Relaxed structures from a DFT study of SnS2 (P-3m1); 1T polytype, in tension along [10-10]

They can include metastable forms, forms that only their symmetry keeps from distorting, and reference structures, such as a clean host or a free molecule. Many lattices were held, and may come from another functional.

The crystal (SnS2), relaxed in r2SCAN+rVV10 with its tensile strain held at 1% and its other strains free:
{"group": "C2/m", "cell": {"a": 6.408, "b": 3.655, "c": 5.942, "beta": 90.05}, "sites": [["S", "4i", 0.1665, 0.5, 0.7544], ["Sn", "2a", 0, 0, 0]]}

The crystal (SnS2), relaxed in r2SCAN+rVV10 with its tensile strain held at 2.5% and its other strains free:
{"group": "C2/m", "cell": {"a": 6.503, "b": 3.644, "c": 5.91, "beta": 90.1}, "sites": [["S", "4i", 0.1663, 0.5, 0.7543], ["Sn", "2a", 0, 0, 0]]}

The crystal (SnS2), relaxed in r2SCAN+rVV10 with its tensile strain held at 5% and its other strains free:
{"group": "C2/m", "cell": {"a": 6.661, "b": 3.628, "c": 5.845, "beta": 90.01}, "sites": [["S", "4i", 0.1659, 0.5, 0.7538], ["Sn", "2a", 0, 0, 0]]}

The crystal (SnS2), relaxed in r2SCAN+rVV10 with its tensile strain held at 7.5% and its other strains free:
{"group": "C2/m", "cell": {"a": 6.82, "b": 3.617, "c": 5.773, "beta": 90.3}, "sites": [["S", "4i", 0.1656, 0.5, 0.2469], ["Sn", "2a", 0, 0, 0]]}

The crystal (SnS2), relaxed in r2SCAN+rVV10 with its tensile strain held at 10% and its other strains free:
{"group": "C2/m", "cell": {"a": 6.979, "b": 3.608, "c": 5.709, "beta": 90.79}, "sites": [["S", "4i", 0.1651, 0.5, 0.2475], ["Sn", "2a", 0, 0, 0]]}

The crystal (SnS2), relaxed in r2SCAN+rVV10 with its tensile strain held at 12.5% and its other strains free:
{"group": "C2/m", "cell": {"a": 7.137, "b": 3.6, "c": 5.657, "beta": 91.43}, "sites": [["S", "4i", 0.1644, 0.5, 0.2476], ["Sn", "2a", 0, 0, 0]]}

The crystal (SnS2), relaxed in r2SCAN+rVV10 with its tensile strain held at 15% and its other strains free:
{"group": "C2/m", "cell": {"a": 7.296, "b": 3.593, "c": 5.613, "beta": 92.21}, "sites": [["S", "4i", 0.1635, 0.5, 0.2474], ["Sn", "2a", 0, 0, 0]]}

The crystal (SnS2), relaxed in r2SCAN+rVV10 with its tensile strain held at 20% and its other strains free:
{"group": "C2/m", "cell": {"a": 7.613, "b": 3.576, "c": 5.535, "beta": 93.9}, "sites": [["S", "4i", 0.1609, 0.5, 0.2478], ["Sn", "2a", 0, 0, 0]]}

The crystal (SnS2), relaxed in r2SCAN+rVV10 with its tensile strain held at 17.5% and its other strains free:
{"group": "C2/m", "cell": {"a": 7.454, "b": 3.584, "c": 5.559, "beta": 92.96}, "sites": [["S", "4i", 0.1623, 0.5, 0.2481], ["Sn", "2a", 0, 0, 0]]}

The crystal (SnS2), relaxed in r2SCAN+rVV10 with its tensile strain held at 18.75% and its other strains free:
{"group": "C2/m", "cell": {"a": 7.534, "b": 3.58, "c": 5.53, "beta": 93.36}, "sites": [["S", "4i", 0.1616, 0.5, 0.2486], ["Sn", "2a", 0, 0, 0]]}

The crystal (SnS2), relaxed in rev-vdW-DF2 with its tensile strain held at 1% and its other strains free:
{"group": "C2/m", "cell": {"a": 6.451, "b": 3.68, "c": 5.864, "beta": 90.06}, "sites": [["S", "4i", 0.1666, 0.5, 0.748], ["Sn", "2a", 0, 0, 0]]}

The crystal (SnS2), relaxed in rev-vdW-DF2 with its tensile strain held at 2.5% and its other strains free:
{"group": "C2/m", "cell": {"a": 6.547, "b": 3.67, "c": 5.828, "beta": 90.11}, "sites": [["S", "4i", 0.1664, 0.5, 0.7478], ["Sn", "2a", 0, 0, 0]]}

The crystal (SnS2), relaxed in rev-vdW-DF2 with its tensile strain held at 5% and its other strains free:
{"group": "C2/m", "cell": {"a": 6.706, "b": 3.656, "c": 5.753, "beta": 90.03}, "sites": [["S", "4i", 0.1662, 0.5, 0.7467], ["Sn", "2a", 0, 0, 0]]}

The crystal (SnS2), relaxed in rev-vdW-DF2 with its tensile strain held at 7.5% and its other strains free:
{"group": "C2/m", "cell": {"a": 6.866, "b": 3.647, "c": 5.669, "beta": 90.3}, "sites": [["S", "4i", 0.1662, 0.5, 0.2546], ["Sn", "2a", 0, 0, 0]]}

The crystal (SnS2), relaxed in rev-vdW-DF2 with its tensile strain held at 10% and its other strains free:
{"group": "C2/m", "cell": {"a": 7.026, "b": 3.64, "c": 5.588, "beta": 90.84}, "sites": [["S", "4i", 0.1662, 0.5, 0.2559], ["Sn", "2a", 0, 0, 0]]}

The crystal (SnS2), relaxed in rev-vdW-DF2 with its tensile strain held at 12.5% and its other strains free:
{"group": "C2/m", "cell": {"a": 7.185, "b": 3.636, "c": 5.515, "beta": 91.55}, "sites": [["S", "4i", 0.166, 0.5, 0.257], ["Sn", "2a", 0, 0, 0]]}

The crystal (SnS2), relaxed in rev-vdW-DF2 with its tensile strain held at 15% and its other strains free:
{"group": "C2/m", "cell": {"a": 7.345, "b": 3.632, "c": 5.452, "beta": 92.37}, "sites": [["S", "4i", 0.1656, 0.5, 0.2577], ["Sn", "2a", 0, 0, 0]]}

The crystal (SnS2), relaxed in rev-vdW-DF2 with its tensile strain held at 20% and its other strains free:
{"group": "C2/m", "cell": {"a": 7.664, "b": 3.621, "c": 5.355, "beta": 94.21}, "sites": [["S", "4i", 0.1642, 0.5, 0.2586], ["Sn", "2a", 0, 0, 0]]}

The crystal (SnS2), relaxed in rev-vdW-DF2 with its tensile strain held at 22.5% and its other strains free:
{"group": "C2/m", "cell": {"a": 7.824, "b": 3.612, "c": 5.325, "beta": 95.14}, "sites": [["S", "4i", 0.1628, 0.5, 0.2587], ["Sn", "2a", 0, 0, 0]]}

The crystal (SnS2), relaxed in rev-vdW-DF2 with its tensile strain held at 17.5% and its other strains free:
{"group": "C2/m", "cell": {"a": 7.505, "b": 3.626, "c": 5.392, "beta": 93.21}, "sites": [["S", "4i", 0.165, 0.5, 0.2585], ["Sn", "2a", 0, 0, 0]]}

The crystal (SnS2), relaxed in optB88-vdW with its tensile strain held at 1% and its other strains free:
{"group": "C2/m", "cell": {"a": 6.491, "b": 3.702, "c": 5.889, "beta": 90.05}, "sites": [["S", "4i", 0.1666, 0.5, 0.7488], ["Sn", "2a", 0, 0, 0]]}

The crystal (SnS2), relaxed in optB88-vdW with its tensile strain held at 2.5% and its other strains free:
{"group": "C2/m", "cell": {"a": 6.587, "b": 3.692, "c": 5.852, "beta": 90.08}, "sites": [["S", "4i", 0.1663, 0.5, 0.7485], ["Sn", "2a", 0, 0, 0]]}

The crystal (SnS2), relaxed in optB88-vdW with its tensile strain held at 5% and its other strains free:
{"group": "C2/m", "cell": {"a": 6.748, "b": 3.678, "c": 5.778, "beta": 90.05}, "sites": [["S", "4i", 0.1662, 0.5, 0.2526], ["Sn", "2a", 0, 0, 0]]}

The crystal (SnS2), relaxed in optB88-vdW with its tensile strain held at 7.5% and its other strains free:
{"group": "C2/m", "cell": {"a": 6.908, "b": 3.668, "c": 5.697, "beta": 90.42}, "sites": [["S", "4i", 0.1662, 0.5, 0.2538], ["Sn", "2a", 0, 0, 0]]}

The crystal (SnS2), relaxed in optB88-vdW with its tensile strain held at 10% and its other strains free:
{"group": "C2/m", "cell": {"a": 7.069, "b": 3.661, "c": 5.624, "beta": 90.99}, "sites": [["S", "4i", 0.1661, 0.5, 0.2548], ["Sn", "2a", 0, 0, 0]]}

The crystal (SnS2), relaxed in optB88-vdW with its tensile strain held at 12.5% and its other strains free:
{"group": "C2/m", "cell": {"a": 7.23, "b": 3.655, "c": 5.559, "beta": 91.73}, "sites": [["S", "4i", 0.1657, 0.5, 0.2555], ["Sn", "2a", 0, 0, 0]]}

The crystal (SnS2), relaxed in optB88-vdW with its tensile strain held at 15% and its other strains free:
{"group": "C2/m", "cell": {"a": 7.39, "b": 3.65, "c": 5.502, "beta": 92.59}, "sites": [["S", "4i", 0.1652, 0.5, 0.2561], ["Sn", "2a", 0, 0, 0]]}

The crystal (SnS2), relaxed in optB88-vdW with its tensile strain held at 20% and its other strains free:
{"group": "C2/m", "cell": {"a": 7.712, "b": 3.637, "c": 5.406, "beta": 94.42}, "sites": [["S", "4i", 0.1635, 0.5, 0.2573], ["Sn", "2a", 0, 0, 0]]}

The crystal (SnS2), relaxed in optB88-vdW with its tensile strain held at 17.5% and its other strains free:
{"group": "C2/m", "cell": {"a": 7.551, "b": 3.644, "c": 5.439, "beta": 93.36}, "sites": [["S", "4i", 0.1644, 0.5, 0.2572], ["Sn", "2a", 0, 0, 0]]}
